Calculated properties

With MACE-MPA-0 (machine-learned potential), we obtain for FeCd2Al3Ga3 (P-62m) an elastic constant C11 of 45.98 GPa, an elastic constant C12 of 75.93 GPa, an elastic constant C13 of 35.07 GPa, an elastic constant C33 of 55.03 GPa and an elastic constant C44 of -0.74 GPa.

Calculations on Mo6AlSi (P4/mmm) with PET-OMAD-S (machine-learned potential) (remark: doubtful: the cell is unstable against strain in DFT) yield an elastic constant C11 of 213.7 GPa, an elastic constant C12 of 249.6 GPa, an elastic constant C13 of 226.0 GPa, an elastic constant C33 of 240.2 GPa and an elastic constant C44 of 69.63 GPa.

With DFT (PBEsol), we obtain for MnCoGe (I4mm) (remark: doubtful) an elastic constant C11 of 205.2 GPa.

With PET-OMat-S (machine-learned potential), we obtain for ScAuS2 (R-3m) (remark: doubtful: the cell is unstable against strain in DFT) an elastic constant C11 of 124.4 GPa, an elastic constant C12 of 73.22 GPa, an elastic constant C13 of 61.42 GPa, an elastic constant C33 of 81.89 GPa and an elastic constant C44 of -94.04 GPa.

With SevenNet-l3i5 (machine-learned potential), we obtain for RuPdGe2Si2 (R-3m) an elastic constant C11 of 132.4 GPa, an elastic constant C12 of 143.3 GPa, an elastic constant C13 of 120.2 GPa, an elastic constant C33 of 127.3 GPa and an elastic constant C44 of 6.65 GPa.

Calculations on Pb4ZnSe5 (R-3m) with PET-MAD-S 1.6 (machine-learned potential) yield an elastic constant C11 of 50.60 GPa, an elastic constant C12 of 62.65 GPa, an elastic constant C13 of 42.50 GPa, an elastic constant C33 of 81.79 GPa and an elastic constant C44 of 23.48 GPa.

Calculations on IrCo3Ag3Cu (P-4m2) with PET-OMat-S (machine-learned potential) yield an elastic constant C11 of 155.9 GPa, an elastic constant C12 of 157.2 GPa, an elastic constant C13 of 138.3 GPa, an elastic constant C33 of 186.9 GPa and an elastic constant C44 of 50.43 GPa.

Calculations on Nb3Co3Cu4 (P3m1) with PET-OMat-S (machine-learned potential) yield an elastic constant C11 of 170.3 GPa, an elastic constant C12 of 180.4 GPa, an elastic constant C13 of 92.64 GPa, an elastic constant C33 of 257.5 GPa and an elastic constant C44 of 46.62 GPa.